Formula & Space group & System & Functional & Remark & Result \\
\hline
CaPb2UO6 & P21/c & holes & r²SCAN + spin-orbit coupling & - & Seebeck coefficient at 600 K (doping 1e+18 per cm³) 692 μV/K; Seebeck coefficient at 600 K (doping 1e+19 per cm³) 494 μV/K; Seebeck coefficient at 600 K (doping 1e+20 per cm³) 299 μV/K; Seebeck coefficient at 600 K (doping 1e+21 per cm³) 125 μV/K \\
Mg₃Si₄O₁₀(OH)₂ & P1̄ & conduction electrons & r²SCAN + spin-orbit coupling & - & Seebeck coefficient at 600 K (doping 1e+18 per cm³) -492 μV/K; Seebeck coefficient at 600 K (doping 1e+19 per cm³) -297 μV/K; Seebeck coefficient at 600 K (doping 1e+20 per cm³) -124 μV/K \\
IrSbP & P21/c & electrons & HSE06 + spin-orbit coupling & - & Seebeck coefficient at 600 K (doping 1e+18 per cm³) -736 μV/K; Seebeck coefficient at 600 K (doping 1e+19 per cm³) -538 μV/K; Seebeck coefficient at 600 K (doping 1e+20 per cm³) -342 μV/K; Seebeck coefficient at 600 K (doping 1e+21 per cm³) -162 μV/K \\
alpha-BeH2 & Ibam & holes & r²SCAN + spin-orbit coupling & - & Seebeck coefficient at 600 K (doping 1e+18 per cm³) 758 μV/K; Seebeck coefficient at 600 K (doping 1e+19 per cm³) 559 μV/K; Seebeck coefficient at 600 K (doping 1e+20 per cm³) 362 μV/K; Seebeck coefficient at 600 K (doping 1e+21 per cm³) 175 μV/K \\
zinc-blende InP & F-43m & electrons & HSE06 + spin-orbit coupling & - & Seebeck coefficient at 600 K (doping 1e+18 per cm³) -281 μV/K; Seebeck coefficient at 600 K (doping 1e+19 per cm³) -115 μV/K \\
BaLa₂ZnO₅ & I4/mcm & conduction electrons & r²SCAN + spin-orbit coupling & - & Seebeck coefficient at 600 K (doping 1e+18 per cm³) -589 μV/K; Seebeck coefficient at 600 K (doping 1e+19 per cm³) -392 μV/K; Seebeck coefficient at 600 K (doping 1e+20 per cm³) -202 μV/K; Seebeck coefficient at 600 K (doping 1e+21 per cm³) -58 μV/K \\
RhAsO4 & I41md & electrons & HSE06 + spin-orbit coupling & - & Seebeck coefficient at 600 K (doping 1e+18 per cm³) -518 μV/K; Seebeck coefficient at 600 K (doping 1e+19 per cm³) -322 μV/K; Seebeck coefficient at 600 K (doping 1e+20 per cm³) -142 μV/K \\
Zr₆O₁₁ & Pmm2 & hole-type charge carriers & HSE06 + spin-orbit coupling & - & Seebeck coefficient at 600 K (doping 1e+18 per cm³) 608 μV/K; Seebeck coefficient at 600 K (doping 1e+19 per cm³) 410 μV/K; Seebeck coefficient at 600 K (doping 1e+20 per cm³) 213 μV/K; Seebeck coefficient at 600 K (doping 1e+21 per cm³) 66 μV/K \\
CaCdPb & P6̄2m & conduction electrons & HSE06 + spin-orbit coupling & - & Seebeck coefficient at 600 K (doping 1e+18 per cm³) -48 μV/K; Seebeck coefficient at 600 K (doping 1e+19 per cm³) -48 μV/K; Seebeck coefficient at 600 K (doping 1e+20 per cm³) -46 μV/K; Seebeck coefficient at 600 K (doping 1e+21 per cm³) -23 μV/K \\
barium trisulfide & P2₁2₁2 & conduction electrons & r²SCAN + spin-orbit coupling & - & Seebeck coefficient at 600 K (doping 1e+18 per cm³) -532 μV/K; Seebeck coefficient at 600 K (doping 1e+19 per cm³) -336 μV/K; Seebeck coefficient at 600 K (doping 1e+20 per cm³) -156 μV/K; Seebeck coefficient at 600 K (doping 1e+21 per cm³) -60 μV/K \\
Cd₂P₃Cl & C2/c & conduction electrons & HSE06 + spin-orbit coupling & - & Seebeck coefficient at 600 K (doping 1e+18 per cm³) -519 μV/K; Seebeck coefficient at 600 K (doping 1e+19 per cm³) -323 μV/K; Seebeck coefficient at 600 K (doping 1e+20 per cm³) -146 μV/K; Seebeck coefficient at 600 K (doping 1e+21 per cm³) -34 μV/K \\
Zn2GeO4 & P4122 & holes & r²SCAN + spin-orbit coupling & - & Seebeck coefficient at 600 K (doping 1e+18 per cm³) 803 μV/K; Seebeck coefficient at 600 K (doping 1e+19 per cm³) 604 μV/K; Seebeck coefficient at 600 K (doping 1e+20 per cm³) 406 μV/K; Seebeck coefficient at 600 K (doping 1e+21 per cm³) 210 μV/K \\
ordered Hg₀.₂₅Cd₀.₇₅Te & P4̄m2 & conduction electrons & HSE06 + spin-orbit coupling & - & Seebeck coefficient at 600 K (doping 1e+18 per cm³) -261 μV/K; Seebeck coefficient at 600 K (doping 1e+19 per cm³) -105 μV/K \\
SrMgCr2O8 & P-3m1 & electrons & r²SCAN + spin-orbit coupling & The electrons are so heavy that they may hop rather than move in bands, which the calculation assumes & Seebeck coefficient at 600 K (doping 1e+18 per cm³) -838 μV/K; Seebeck coefficient at 600 K (doping 1e+19 per cm³) -640 μV/K; Seebeck coefficient at 600 K (doping 1e+20 per cm³) -441 μV/K; Seebeck coefficient at 600 K (doping 1e+21 per cm³) -241 μV/K \\
Sr₂TaO₃N & Cmcm & hole-type charge carriers & r²SCAN + spin-orbit coupling & - & Seebeck coefficient at 600 K (doping 1e+18 per cm³) 593 μV/K; Seebeck coefficient at 600 K (doping 1e+19 per cm³) 394 μV/K; Seebeck coefficient at 600 K (doping 1e+20 per cm³) 198 μV/K; Seebeck coefficient at 600 K (doping 1e+21 per cm³) 42 μV/K \\
PtSi₃P₂ & P1 & conduction electrons & HSE06 + spin-orbit coupling & - & Seebeck coefficient at 600 K (doping 1e+18 per cm³) -470 μV/K; Seebeck coefficient at 600 K (doping 1e+19 per cm³) -277 μV/K; Seebeck coefficient at 600 K (doping 1e+20 per cm³) -130 μV/K; Seebeck coefficient at 600 K (doping 1e+21 per cm³) -76 μV/K \\
HfSn(PO4)2 & C2/m & electrons & HSE06 + spin-orbit coupling & - & Seebeck coefficient at 600 K (doping 1e+18 per cm³) -774 μV/K; Seebeck coefficient at 600 K (doping 1e+19 per cm³) -576 μV/K; Seebeck coefficient at 600 K (doping 1e+20 per cm³) -377 μV/K; Seebeck coefficient at 600 K (doping 1e+21 per cm³) -176 μV/K \\
Ag₄CdSi₂S₇ & Cc & conduction electrons & r²SCAN + spin-orbit coupling & - & Seebeck coefficient at 600 K (doping 1e+18 per cm³) -402 μV/K; Seebeck coefficient at 600 K (doping 1e+19 per cm³) -212 μV/K; Seebeck coefficient at 600 K (doping 1e+20 per cm³) -71 μV/K \\
barium diselenide & C2/c & hole-type charge carriers & r²SCAN + spin-orbit coupling & The undoped crystal's own electrons and holes change the coefficient by 10 μV/K or more up to 10¹⁹ per cm³ at 900 K, and the second set's often at heavier doping and lower temperature too. Those values, of which some even have their sign reversed, hang on the gap, and on giving electrons and holes the same relaxation time. r2SCAN usually makes a gap too narrow. HSE06 gives these bands a gap of 1.58 eV & Seebeck coefficient at 600 K (doping 1e+18 per cm³) 718 μV/K; Seebeck coefficient at 600 K (doping 1e+19 per cm³) 523 μV/K; Seebeck coefficient at 600 K (doping 1e+20 per cm³) 326 μV/K; Seebeck coefficient at 600 K (doping 1e+21 per cm³) 134 μV/K \\
antiperovskite Rb₃OBr & - & conduction electrons & HSE06 + spin-orbit coupling & - & Seebeck coefficient at 600 K (doping 1e+18 per cm³) -458 μV/K; Seebeck coefficient at 600 K (doping 1e+19 per cm³) -264 μV/K; Seebeck coefficient at 600 K (doping 1e+20 per cm³) -101 μV/K \\
SrAl2H2 & P-3m1 & holes & r²SCAN + spin-orbit coupling & The undoped crystal's own electrons and holes change the coefficient by 10 μV/K or more up to 10²⁰ per cm³ at 300 K, up to 10²⁰ at 600 K and up to 10²⁰ at 900 K, and the second set's often at heavier doping and lower temperature too. Those values, of which some even have their sign reversed, hang on the overlap, and on giving electrons and holes the same relaxation time. r2SCAN can close a real gap. HSE06 gives these bands no gap & Seebeck coefficient at 600 K (doping 1e+18 per cm³) -28 μV/K; Seebeck coefficient at 600 K (doping 1e+19 per cm³) -27 μV/K; Seebeck coefficient at 600 K (doping 1e+20 per cm³) -18 μV/K; Seebeck coefficient at 600 K (doping 1e+21 per cm³) 35 μV/K \\
potassium hexanitroruthenate(II) & R3̄ & hole-type charge carriers & HSE06 + spin-orbit coupling & The holes are so heavy that they may hop rather than move in bands, which the calculation assumes & Seebeck coefficient at 600 K (doping 1e+18 per cm³) 760 μV/K; Seebeck coefficient at 600 K (doping 1e+19 per cm³) 562 μV/K; Seebeck coefficient at 600 K (doping 1e+20 per cm³) 363 μV/K; Seebeck coefficient at 600 K (doping 1e+21 per cm³) 159 μV/K \\
ordered Sr₀.₅Ca₀.₅O₂ & C2/m & hole-type charge carriers & HSE06 + spin-orbit coupling & - & Seebeck coefficient at 600 K (doping 1e+18 per cm³) 795 μV/K; Seebeck coefficient at 600 K (doping 1e+19 per cm³) 597 μV/K; Seebeck coefficient at 600 K (doping 1e+20 per cm³) 399 μV/K; Seebeck coefficient at 600 K (doping 1e+21 per cm³) 206 μV/K \\
Cu2InGaSe4 & I-4 & electrons & HSE06 + spin-orbit coupling & - & Seebeck coefficient at 600 K (doping 1e+18 per cm³) -300 μV/K; Seebeck coefficient at 600 K (doping 1e+19 per cm³) -130 μV/K; Seebeck coefficient at 600 K (doping 1e+20 per cm³) -42 μV/K \\